At the GGA-PBEsol level, the (100) facet of Zn₄La in No. 63 (d_slab = 6.2 Å) shows a surface energy σ of 1.17 J m⁻².

According to GGA-PBEsol, the (10-11) surface of MoNi2 in P6/mmm (10.2 Å film) has a surface energy σ of 2.93 J m⁻².

According to MACE-MPA-0 (machine-learned potential), the (100) facet of ordered Ga₀.₅Al₀.₅N in No. 29 (d_slab = 5.4 Å) has a surface energy σ of 1.64 J m⁻².

At the WC level, the (100) facet of Ru₂CaAs₂ in No. 139 (d_slab = 6.2 Å) (remark: doubtful: it includes the strain energy of another functional's geometry) shows a surface energy σ of 1.61 J m⁻².

At the r2SCAN+SOC level, the (100) facet of Ga₂Ti₂Hf in No. 127 (d_slab = 3.6 Å) shows a surface energy σ of 2.21 J m⁻².

At the PET-OMAD-S (machine-learned potential) level, the (100) facet of Sn₂GaMgBa in No. 119 (d_slab = 4.7 Å) shows a surface energy σ of 0.54 J m⁻².

According to PET-OMat-S (machine-learned potential), the (010) facet of Zn₂CdS₃ in No. 9 (d_slab = 11.7 Å) has a surface energy σ of 0.38 J m⁻².

At the HSE level, the (11-20) surface of LuPtP in P-6m2 (10.1 Å film) (remark: doubtful: it includes the strain energy of another functional's geometry) shows a surface energy σ of 1.52 J m⁻².